Computed values

At the r²SCAN level, an O atom (bonded to 2 In and 1 Ga; 2.57 Å from the defect) at an O vacancy with one H 2.6 Å away (charge -1; as H on metal; the missing O was bonded to 2 In and 1 Zn; the metals nearest to the vacant site are In at 1.5 Å, In at 1.9 Å, Zn at 3.3 Å, Zn at 3.4 Å and Zn at 3.5 Å) in amorphous InGaZnO4 with a low mass density of 5.53 g cm⁻³ (remark: not checked against measurements; a learned potential made the glass; the structure isn't a minimum in HSE06; metals trap two of the electrons, and in HSE06 such forms are almost never as stable as charge +1; without the cell's charged background, about 0.2 eV higher per unit of positive charge; with the core hole its sign may differ) shows an initial-state O 1s core-level binding energy shift relative to the O average in the defect-free film of -0.03 eV and an initial-state O 1s core-level binding energy shift relative to the same atom in the defect-free structure of -0.18 eV.

At the r²SCAN level, an O atom (bonded to 4 Zn; to 1 In and 3 Zn without the defect; 2.85 Å from the defect) at interstitial H (charge -1; as a hydroxyl; nearest metals Zn at 2.4 Å, Zn at 2.4 Å, Zn at 2.7 Å, Zn at 2.7 Å and Zn at 3.0 Å) in amorphous In-Zn-O with In:Zn = 1:5 (remark: not checked against measurements; a learned potential made the glass; it may ionize in a larger cell; metals trap two of the electrons, and in HSE06 such forms are almost never as stable as charge +1; includes a lasting rearrangement of the glass; without the cell's charged background, about 0.2 eV higher per unit of positive charge; with the core hole its sign may differ) shows an initial-state O 1s core-level binding energy shift relative to the O average in the defect-free film of -0.20 eV and an initial-state O 1s core-level binding energy shift relative to the same atom in the defect-free structure of -0.19 eV.

According to r²SCAN, an O atom (bonded to 3 Ga; 3.33 Å from the defect) at interstitial H (charge -1; as a hydroxyl; nearest metals Ga at 2.5 Å, Zn at 2.6 Å, Ga at 2.7 Å, Zn at 2.8 Å and Ga at 3.0 Å) in amorphous Ga-Zn-O with Ga:Zn = 5:1 (remark: not checked against measurements; a learned potential made the glass; metals trap two of the electrons; without the cell's charged background, about 0.2 eV higher per unit of positive charge; with the core hole its sign may differ) has an initial-state O 1s core-level binding energy shift relative to the O average in the defect-free film of -0.23 eV and an initial-state O 1s core-level binding energy shift relative to the same atom in the defect-free structure of 0.35 eV.

According to r²SCAN, an O atom (bonded to 2 In and 1 Ga; 3.10 Å from the defect) (the higher in shift of 2 such) at an O vacancy holding one H (charge -1; as H on metal; the missing O was bonded to 1 In and 2 Ga; nearest metals Ga at 1.8 Å, In at 2.1 Å, Ga at 2.4 Å, In at 3.0 Å and Ga at 3.6 Å) in amorphous In-Ga-O with In:Ga = 1:2 (remark: not checked against measurements; a learned potential made the glass; it may ionize in a larger cell; metals trap two of the electrons, and in HSE06 such forms are almost never as stable as charge +1; without the cell's charged background, about 0.2 eV higher per unit of positive charge; with the core hole its sign may differ) has an initial-state O 1s core-level binding energy shift relative to the O average in the defect-free film of -0.25 eV and an initial-state O 1s core-level binding energy shift relative to the same atom in the defect-free structure of -0.16 eV.

At the r²SCAN level, an O atom (bonded to 3 Ga; 3.53 Å from the defect) at interstitial H (charge +1; as a hydroxyl; nearest metals Ga at 2.3 Å, Ga at 2.4 Å, In at 2.8 Å, Ga at 2.9 Å and In at 3.0 Å) in amorphous InGaZnO_x (In/Ga/Zn molar ratio 1/2/1) (remark: not checked against measurements; a learned potential made the glass; includes a lasting rearrangement of the glass; without the cell's charged background, about 0.2 eV higher per unit of positive charge; with the core hole its sign may differ) shows an initial-state O 1s core-level binding energy shift relative to the O average in the defect-free film of 0.03 eV and an initial-state O 1s core-level binding energy shift relative to the same atom in the defect-free structure of 0.08 eV.

According to r²SCAN, an O atom (bonded to 1 In, 1 Ga and 1 Zn; 3.24 Å from the defect) at interstitial H (charge -1; as H on metal; nearest metals Zn at 1.6 Å, Zn at 1.8 Å, Zn at 2.7 Å, Zn at 3.0 Å and Ga at 3.1 Å) in amorphous InGaZnO_x (In/Ga/Zn molar ratio 1/1/4) (remark: not checked against measurements; a learned potential made the glass; usually not the lowest form at this charge; without the cell's charged background, about 0.2 eV higher per unit of positive charge; with the core hole its sign may differ) has an initial-state O 1s core-level binding energy shift relative to the O average in the defect-free film of -0.03 eV and an initial-state O 1s core-level binding energy shift relative to the same atom in the defect-free structure of 0.05 eV.

According to r²SCAN, an O atom (bonded to 3 In and 1 Zn; 2.71 Å from the defect) at an O vacancy with one H 2.1 Å away (charge -1; as H on metal; the missing O was bonded to 3 In; the metals nearest to the vacant site are In at 1.8 Å, In at 2.1 Å, In at 2.5 Å, In at 3.7 Å and In at 3.7 Å) in amorphous InGaZnO_x (In/Ga/Zn molar ratio 3/1/2) (remark: not checked against measurements; a learned potential made the glass; the structure isn't a minimum in HSE06; it may ionize in a larger cell; metals trap two of the electrons, and in HSE06 such forms are almost never as stable as charge +1; without the cell's charged background, about 0.2 eV higher per unit of positive charge; with the core hole its sign may differ) has an initial-state O 1s core-level binding energy shift relative to the O average in the defect-free film of -0.14 eV and an initial-state O 1s core-level binding energy shift relative to the same atom in the defect-free structure of 0.09 eV.

At the r²SCAN level, an O atom (bonded to 1 In and 2 Ga; 3.23 Å from the defect) at an O vacancy (charge 0; the missing O was bonded to 2 In and 2 Ga; nearest metals Ga at 1.0 Å, Ga at 2.2 Å, In at 2.2 Å, In at 2.8 Å and Ga at 3.2 Å) in amorphous In-Ga oxide (In:Ga = 1:5) (remark: not checked against measurements; a learned potential made the glass; with the core hole its sign may differ) shows an initial-state O 1s core-level binding energy shift relative to the O average in the defect-free film of -0.38 eV and an initial-state O 1s core-level binding energy shift relative to the same atom in the defect-free structure of -0.28 eV.

According to r²SCAN, an O atom (bonded to 2 Ga and 1 Zn; 1.85 Å from the defect) at interstitial H (charge +1; as a hydroxyl; nearest metals Zn at 2.4 Å, Zn at 2.5 Å, Ga at 2.6 Å, Zn at 2.7 Å and Ga at 3.4 Å) in amorphous Ga-Zn oxide (Ga:Zn = 1:2) (remark: not checked against measurements; a learned potential made the glass; includes a lasting rearrangement of the glass; without the cell's charged background, about 0.2 eV higher per unit of positive charge; with the core hole its sign may differ) has an initial-state O 1s core-level binding energy shift relative to the O average in the defect-free film of 0.17 eV and an initial-state O 1s core-level binding energy shift relative to the same atom in the defect-free structure of 0.19 eV.

According to r²SCAN, an O atom (bonded to 2 In and 2 Ga; 2.45 Å from the defect) at an O vacancy holding two H (charge +2; as one H on metal and a hydroxyl; the missing O was bonded to 2 In and 2 Ga; nearest metals Ga at 1.9 Å, Ga at 2.4 Å, In at 2.5 Å, In at 3.0 Å and In at 3.4 Å) in amorphous InGaZnO_x (In/Ga/Zn molar ratio 2/3/1) (remark: not checked against measurements; a learned potential made the glass; without the cell's charged background, about 0.2 eV higher per unit of positive charge; with the core hole its sign may differ) has an initial-state O 1s core-level binding energy shift relative to the O average in the defect-free film of 0.69 eV and an initial-state O 1s core-level binding energy shift relative to the same atom in the defect-free structure of 0.23 eV.

At the r²SCAN level, an O atom (bonded to 2 Ga and 1 Zn; 3.56 Å from the defect) at interstitial H (charge -1; as H on metal; nearest metals In at 1.8 Å, In at 1.9 Å, In at 3.1 Å, In at 3.3 Å and Ga at 3.4 Å) in amorphous InGaZnO_x (In/Ga/Zn molar ratio 3/1/1) (remark: not checked against measurements; a learned potential made the glass; usually not the lowest form at this charge; without the cell's charged background, about 0.2 eV higher per unit of positive charge; with the core hole its sign may differ) shows an initial-state O 1s core-level binding energy shift relative to the O average in the defect-free film of 0.28 eV and an initial-state O 1s core-level binding energy shift relative to the same atom in the defect-free structure of -0.02 eV.

According to r²SCAN, an O atom (bonded to 2 Ga and 2 Zn; 2.91 Å from the defect) at interstitial H (charge -1; as H on metal; nearest metals Ga at 1.6 Å, Zn at 1.9 Å, Ga at 3.0 Å, Ga at 3.3 Å and Ga at 3.6 Å) in amorphous Ga-Zn-O with Ga:Zn = 2:1 (remark: not checked against measurements; a learned potential made the glass; usually not the lowest form at this charge; includes a lasting rearrangement of the glass; without the cell's charged background, about 0.2 eV higher per unit of positive charge; with the core hole its sign may differ) has an initial-state O 1s core-level binding energy shift relative to the O average in the defect-free film of -0.06 eV and an initial-state O 1s core-level binding energy shift relative to the same atom in the defect-free structure of 0.02 eV.

At the r²SCAN level, an O atom (bonded to 3 Ga; 3.26 Å from the defect) at interstitial H (charge -1; as H on metal; nearest metals Ga at 1.5 Å, Ga at 2.6 Å, Ga at 2.6 Å, Ga at 2.7 Å and Ga at 3.4 Å) in Ga2O3 (amorphous) (remark: not checked against measurements; a learned potential made the glass; usually not the lowest form at this charge; without the cell's charged background, about 0.2 eV higher per unit of positive charge; with the core hole its sign may differ) shows an initial-state O 1s core-level binding energy shift relative to the O average in the defect-free film of 0.54 eV and an initial-state O 1s core-level binding energy shift relative to the same atom in the defect-free structure of 0.09 eV.

At the r²SCAN level, an O atom (bonded to 1 In, 1 Ga and 1 Zn; 2.89 Å from the defect) (the lower in shift of 2 such) at an O vacancy (charge 0; the missing O was bonded to 4 Zn; nearest metals Zn at 1.6 Å, Zn at 1.6 Å, Zn at 1.7 Å, Zn at 2.1 Å and Ga at 3.5 Å) in amorphous In-Ga-Zn oxide (In:Ga:Zn = 5:1:6) (remark: not checked against measurements; a learned potential made the glass; with the core hole its sign may differ) shows an initial-state O 1s core-level binding energy shift relative to the O average in the defect-free film of -0.37 eV and an initial-state O 1s core-level binding energy shift relative to the same atom in the defect-free structure of -0.24 eV.

According to r²SCAN, an O atom (bonded to 2 In and 2 Ga; 3.18 Å from the defect) at interstitial H (charge -1; as a hydroxyl; nearest metals Ga at 2.4 Å, In at 2.4 Å, In at 2.5 Å, In at 2.7 Å and In at 3.5 Å) in amorphous In-Ga oxide (In:Ga = 3:1) (remark: not checked against measurements; a learned potential made the glass; metals trap two of the electrons, and in HSE06 such forms are almost never as stable as charge +1; includes a lasting rearrangement of the glass; without the cell's charged background, about 0.2 eV higher per unit of positive charge; with the core hole its sign may differ) has an initial-state O 1s core-level binding energy shift relative to the O average in the defect-free film of 0.35 eV and an initial-state O 1s core-level binding energy shift relative to the same atom in the defect-free structure of -0.01 eV.

According to r²SCAN, an O atom (bonded to 2 Ga and 2 Zn; 2.93 Å from the defect) at interstitial H (charge -1; as H on metal; nearest metals Zn at 1.8 Å, In at 1.8 Å, In at 2.7 Å, Zn at 3.3 Å and Zn at 3.3 Å) in amorphous InGaZnO_x (In/Ga/Zn molar ratio 3/2/1) (remark: not checked against measurements; a learned potential made the glass; usually not the lowest form at this charge; without the cell's charged background, about 0.2 eV higher per unit of positive charge; with the core hole its sign may differ) has an initial-state O 1s core-level binding energy shift relative to the O average in the defect-free film of 0.13 eV and an initial-state O 1s core-level binding energy shift relative to the same atom in the defect-free structure of 0.21 eV.

According to r²SCAN, an O atom (bonded to 3 In; 3.79 Å from the defect) at interstitial H (charge +1; as a hydroxyl; nearest metals In at 2.6 Å, In at 2.7 Å, In at 2.7 Å, In at 2.8 Å and In at 2.8 Å) in amorphous In-Zn-O with In:Zn = 5:1 (remark: not checked against measurements; a learned potential made the glass; without the cell's charged background, about 0.2 eV higher per unit of positive charge; with the core hole its sign may differ) has an initial-state O 1s core-level binding energy shift relative to the O average in the defect-free film of -0.47 eV and an initial-state O 1s core-level binding energy shift relative to the same atom in the defect-free structure of 0.04 eV.

At the r²SCAN level, an O atom (bonded to 2 In and 1 Ga; 3.31 Å from the defect) at an O vacancy with one H 3.7 Å away (charge -1; as H on metal; the missing O was bonded to 4 In; the metals nearest to the vacant site are Ga at 1.7 Å, In at 1.7 Å, In at 1.8 Å, In at 3.2 Å and Zn at 3.6 Å) in amorphous InGaZnO_x (In/Ga/Zn molar ratio 4/1/1) (remark: not checked against measurements; a learned potential made the glass; it may ionize in a larger cell; metals trap two of the electrons, and in HSE06 such forms are almost never as stable as charge +1; without the cell's charged background, about 0.2 eV higher per unit of positive charge; with the core hole its sign may differ) shows an initial-state O 1s core-level binding energy shift relative to the O average in the defect-free film of 0.11 eV and an initial-state O 1s core-level binding energy shift relative to the same atom in the defect-free structure of -0.06 eV.

According to r²SCAN, an O atom (bonded to 4 Zn; 2.99 Å from the defect) at an O vacancy holding one H (charge -1; as H on metal; the missing O was bonded to 4 Zn; nearest metals Zn at 1.9 Å, Zn at 2.0 Å, Zn at 2.1 Å, Zn at 2.2 Å and Zn at 3.4 Å) in amorphous Ga-Zn-O with Ga:Zn = 1:5 (remark: not checked against measurements; a learned potential made the glass; it may ionize in a larger cell; metals trap two of the electrons, and in HSE06 such forms are almost never as stable as charge +1; without the cell's charged background, about 0.2 eV higher per unit of positive charge; with the core hole its sign may differ) has an initial-state O 1s core-level binding energy shift relative to the O average in the defect-free film of -0.15 eV and an initial-state O 1s core-level binding energy shift relative to the same atom in the defect-free structure of 0.02 eV.

At the r²SCAN level, an O atom (bonded to 2 In and 2 Zn; 3.92 Å from the defect) at interstitial H (charge -1; as H on metal; nearest metals Zn at 1.7 Å, In at 1.9 Å, Zn at 2.6 Å, In at 3.2 Å and In at 3.3 Å) in amorphous In-Ga-Zn oxide (In:Ga:Zn = 5:1:3) (remark: not checked against measurements; a learned potential made the glass; usually not the lowest form at this charge; includes a lasting rearrangement of the glass; without the cell's charged background, about 0.2 eV higher per unit of positive charge; with the core hole its sign may differ) shows an initial-state O 1s core-level binding energy shift relative to the O average in the defect-free film of -0.04 eV and an initial-state O 1s core-level binding energy shift relative to the same atom in the defect-free structure of 0.02 eV.

At the r²SCAN level, an O atom (neighbours In at 2.05 Å (which has 4 O), Ga at 2.16 Å (5 O), In at 2.19 Å (5 O), In at 2.53 Å (6 O)) in amorphous In-Ga-O with In:Ga = 2:1 (quenched sample no. 6, free of defects) (remark: not checked against measurements; a learned potential made the glass) shows an initial-state O 1s core-level binding energy shift relative to the O average in the defect-free film of 0.25 eV.

At the r²SCAN level, an O atom (bonded to 1 In, 1 Ga and 2 Zn; 3.62 Å from the defect) at interstitial H (charge +1; as a hydroxyl; nearest metals Ga at 2.4 Å, Ga at 2.5 Å, Zn at 2.6 Å, Zn at 2.7 Å and Ga at 2.9 Å) in amorphous InGaZnO_x (In/Ga/Zn molar ratio 1/3/6) (remark: not checked against measurements; a learned potential made the glass; without the cell's charged background, about 0.2 eV higher per unit of positive charge; with the core hole its sign may differ) shows an initial-state O 1s core-level binding energy shift relative to the O average in the defect-free film of 0.31 eV and an initial-state O 1s core-level binding energy shift relative to the same atom in the defect-free structure of 0.10 eV.

At the r²SCAN level, an O atom (bonded to 1 Ga and 3 Zn; 3.17 Å from the defect) at an O vacancy (charge +2; the missing O was bonded to 2 Ga and 1 Zn; nearest metals Ga at 2.0 Å, Ga at 2.1 Å, Zn at 2.5 Å, Ga at 3.3 Å and Ga at 3.4 Å) in amorphous Ga-Zn-O with Ga:Zn = 1:1 (remark: not checked against measurements; a learned potential made the glass; without the cell's charged background, about 0.2 eV higher per unit of positive charge; with the core hole its sign may differ) shows an initial-state O 1s core-level binding energy shift relative to the O average in the defect-free film of 0.32 eV and an initial-state O 1s core-level binding energy shift relative to the same atom in the defect-free structure of 0.30 eV.

At the r²SCAN level, an O atom (bonded to 2 In and 1 Ga; to 1 In and 2 Ga without the defect; 2.62 Å from the defect) at interstitial H (charge +1; as a hydroxyl; nearest metals In at 2.5 Å, In at 2.6 Å, In at 2.7 Å, Ga at 2.8 Å and Ga at 2.8 Å) in amorphous In-Ga-O with In:Ga = 1:1 (remark: not checked against measurements; a learned potential made the glass; includes a lasting rearrangement of the glass; without the cell's charged background, about 0.2 eV higher per unit of positive charge; with the core hole its sign may differ) shows an initial-state O 1s core-level binding energy shift relative to the O average in the defect-free film of -0.27 eV and an initial-state O 1s core-level binding energy shift relative to the same atom in the defect-free structure of -0.10 eV.